DFT results

crystal & symmetry & system & method & remark & result \\
\hline
ZrTeS4 & P2/m & - & LDA & doubtful & mean electron mass 0.43 m_e \\
Hf3Ti2In3 (10-10) surface & P6_3/mcm & 14.2 Å film & HSE06 & - & calculated band gap 0.0 eV \\
RbHgBiBr6 (11-20) surface & P312 & 11.0 Å film & HSEsol & - & calculated band gap 3.7 eV \\
ZrNbNO3 (1 0 0) surface & P2_1 & 10.0 Å film & OFR2 & - & calculated smallest direct gap 2.691 eV \\
Ca2W2N5 (0 0 1) surface & C2/m & 17.1 Å film & GGA-PBEsol & - & calculated band gap 0.0 eV \\
Pd6Au5In & Immm & In_Pd^{0} defect (next to 6 Au, 2 In and 4 Pd), 36-atom cell & r2SCAN+SOC & - & density of states within about 0.4 eV of the Fermi level 0.330 states/eV per atom \\
RhCo2Ni2Al5 (1 1 0) surface & P4/mmm & 4.0 Å film & HSE06 & doubtful & net moment 0.3 μB/atom \\
Mn2Ni4Zn3 & C2/m & - & HSE06 & doubtful: it includes the strain energy of another functional's geometry & energy of formation -0.2 eV/atom \\